Simulation summary

gaseous Zr(MeCp)H3
functional: PBE0-D3(BJ)
r_min(Zr–C), centre to ligand: 2.460 Å
max. Zr-C bond length (central atom to ligand): 2.475 Å
Zr-H bond distance, center to ligand: 1.866 Å
IAO partial charge of the central Zr atom: 1.14 e
net atomic charge of the central zirconium atom by Bader partitioning: 2.09 e

gaseous ZrCp2(NH2)2
functional: PBE0-D3(BJ)
r_min(Zr–C), centre to ligand: 2.525 Å
max. Zr-C bond length (central atom to ligand): 2.554 Å
Zr-N bond distance, center to ligand: 2.080 Å
IAO partial charge of the central Zr atom: 1.34 e
net atomic charge of the central zirconium atom by Bader partitioning: 2.26 e

gaseous ZrCp(NMe2)3⁻, doublet, anion of: (cyclopentadienyl)tris(dimethylamido)zirconium
functional: ωB97X-D3(BJ)
remark: the ion is at best metastable
minimum Zr–C distance between central atom and ligand: 2.478 Å
longest centre–ligand distance r_max(Zr–C): 2.631 Å
Zr–N interatomic distance (central atom to ligand): 2.139 Å
smallest Cp(centroid)–Zr–N angle: 108 deg
maximum Cp–Zr–N angle: 133 deg
smallest N–Zr–N valence angle: 94 deg

gaseous ZrCp2Cl2
functional: PBE0-D3(BJ)
r_min(Zr–C), centre to ligand: 2.493 Å
max. Zr-C bond length (central atom to ligand): 2.534 Å
Zr-Cl bond distance, center to ligand: 2.417 Å
IAO partial charge of the central Zr atom: 1.25 e
net atomic charge of the central zirconium atom by Bader partitioning: 2.18 e

gaseous [ZrEt4]2
functional: PBE0-D3(BJ)
r_min(Zr–C), centre to ligand: 2.233 Å
max. Zr-C bond length (central atom to ligand): 2.986 Å
IAO partial charge of the central Zr atom: 1.26 e
net atomic charge of the central zirconium atom by Bader partitioning: 2.15 e
M···M distance (M = central atom): 3.097 Å